DFT results

Calculations on MoTaCN(11$\bar{2}$0) in P3m1 (film thickness 7.3 Å) with r2SCAN+SOC yield a work function of 3.82 eV.
With DFT-PBE, we obtain for AlIn$_6$(110) in C2/m (film thickness 9.6 Å) a work function of 3.92 eV.
With DFT-PBEsol, we obtain for a neutral tellurium antisite on the gallium site (Te$_{\mathrm{Ga}}$) in a sheet of GaTe (calculated in a cell of 36 atoms) (remark: doubtful) a work function of 4.71 eV.
With DFT-PBEsol, we obtain for rock-salt ScN(001) in Fm$\bar{3}$m (film thickness 9.0 Å) a work function of 3.30 eV.
Calculations on MoSi$_2$C$_3$(010) in Imm2 (film thickness 19.3 Å) with DFT (LDA) yield a work function of 5.48 eV.
With DFT-PBE, we obtain for Al$_2$AgCo(110) in P4/mmm (film thickness 6.1 Å) a work function of 4.68 eV.
With DFT-PBEsol, we obtain for tetragonal CrB(110) in I4$_1$/amd (film thickness 5.1 Å) (remark: doubtful) a work function of 5.11 eV. Experimentally, CrB (Cmcm) has a work function of 3.03 eV (298 K).
With DFT-PBEsol, we obtain for CuZrSi$_2$(100) in P4/nmm (film thickness 7.4 Å) a work function of 4.38 eV.
Calculations on Mo$_2$W(10$\bar{1}$0) in P$\bar{3}$m1 (film thickness 7.6 Å) with DFT-r2SCAN yield a work function of 4.19 eV.
With DFT-PBEsol, we obtain for IrNbSi(100) in Pnma (film thickness 12.8 Å) a work function of 4.86 eV.
With DFT-PBEsol, we obtain for a 2D form of Hf$_2$P$_3$I$_3$ in Pm (1 monolayer) (remark: doubtful) a work function of 5.08 eV.
Calculations on fluorite-type Al$_2$Pt(111) (film thickness 6.8 Å) with DFT-PBEsol yield a work function of 4.12 eV.